* K3P (0001) (P63/mmc)/BaTiO3 (100) (P4mm) stack: r2SCAN+rVV10 with HSE06 band edges valence offset (film less substrate) 2.94 eV, conduction offset (film less substrate) 0.533 eV
* ScAlN2 (100) (Pmc21) [wurtzite (11-20)]/RbO (011) (Immm) stack: r2SCAN+rVV10 with HSE06 band edges valence offset (film less substrate) 1.18 eV, conduction offset (film less substrate) 1.89 eV
* P42/mnm MgSb2O6(001) on P42/mnm MgF2(100), fit 2: r2SCAN+rVV10 with HSE06 band edges valence offset (film less substrate) 2.18 eV, conduction offset (film less substrate) -4.18 eV
* CdSe (0001)B (P63mc)/NiTiO3 (0001) (R-3) stack, fit 2: r2SCAN+rVV10 with HSE06 band edges valence offset (film less substrate) 0.544 eV, conduction offset (film less substrate) -2.16 eV
* Rb2P3 (111) (Fmmm)/SiC (110) (F-43m) stack: r2SCAN+rVV10 with HSE06 band edges valence offset (film less substrate) 1.65 eV, conduction offset (film less substrate) 0.780 eV
* AuBr (001) (P42/ncm)/NaF (100) (Fm-3m) stack: r2SCAN+rVV10 with HSE06 band edges valence offset (film less substrate) 2.81 eV, conduction offset (film less substrate) -3.52 eV
* Lu2O3 (100) (Ia-3)/La2Sn2O7 (100) (Fd-3m) stack: r2SCAN+rVV10 with HSE06 band edges valence offset (film less substrate) -0.0971 eV, conduction offset (film less substrate) 1.18 eV
* Sb2Se3 (100) (Pnma)/Ge (100) (Fd-3m) stack, fit 2: r2SCAN+rVV10 with HSE06 band edges valence offset (film less substrate) -1.11 eV, conduction offset (film less substrate) -0.437 eV
* In2Se3 (10-10) (P61)/La2O2Te (101) (I4/mmm) stack: r2SCAN+rVV10 with HSE06 band edges valence offset (film less substrate) -1.07 eV, conduction offset (film less substrate) -1.83 eV
* Xe (111) (Fm-3m)/BaSiN2 (010) (Cmce) stack: r2SCAN+rVV10 with HSE06 band edges valence offset (film less substrate) -5.58 eV, conduction offset (film less substrate) -2.75 eV
* Fd-3m Lu2Sn2O7(110) on F-43m GaAs(110): r2SCAN+rVV10 with HSE06 band edges valence offset (film less substrate) -2.54 eV, conduction offset (film less substrate) 0.601 eV
* ZnO (0001)B (P63mc)/GaN (111)A (F-43m) stack: r2SCAN+rVV10 with HSE06 band edges valence offset (film less substrate) -0.287 eV, conduction offset (film less substrate) -0.769 eV [lab value: the interface of GaN with ZnO: valence band offset 0.8 eV (GaN's edge is the higher), conduction band offset 0.7 eV (GaN's edge is the higher, film, sputtered ZnO, XPS)]